Simulation summary

The band of the Si-H stretch of SiH bonded to three Si (one mode per cell) at the reacting site before the step BH3(g) + H* → BH2* + H2(g) (at a surface Ge atom next to Si) on H-covered Si(001)-2×1 (2.4 nm² cell) was studied in rev-vdW-DF2, where its average length of the bonds undergoing the stretching vibration equals 1.505 Å.
Within r²SCAN+rVV10, the band of the O-H stretch of weakly hydrogen-bonded OH bonded to Si (one mode per cell) at the reacting site after the step O-H* + Si2Cl6 → O-Si(SiCl3)Cl2* + HCl (SiCl3 = trichlorosilyl) on SiO2 (amorphous, surface OH: 4.1 nm⁻²) (lateral cell size 1.5 nm²) (remark: one small patch, and a learned potential made the glass; the product may have lower forms) is found to have an average length of the bonds undergoing the stretching vibration of 0.965 Å, a bond-projected interatomic force constant in Cartesian coordinates of 47.2 eV/Å² and a H-bond length d(H···Cl) of 2.38 Å.